DFT results

Formula, System, Method, Remark, "log10(r_net / s⁻¹) per site at 150 °C, competing reactions neglected", "log10(r_net / s⁻¹) per site at 250 °C, competing reactions neglected", "log10(r_net / s⁻¹) per site at 350 °C, competing reactions neglected", "log10(r_net / s⁻¹) per site at 450 °C, competing reactions neglected"
alpha-cristobalite SiO₂(101) with 4.9 surface NH₂ sites/nm², "reaction aniline → NHPh* + H* (by N-H scission, opening one of the surface's Si-O bonds), at a gas pressure of 10 Pa, in a 1.63 nm² simulation cell", transition-state theory on HSE06-D3(BJ)//r2SCAN+rVV10, "r2SCAN+rVV10 missed its lab check on sticking probabilities; the product can fall back, so it assumes a further step that takes 1 s; the slab has a lower form; the surface is metastable, as it has a lower form; with estimated vibrations", -22.2, -20.7, -19.7, -18.9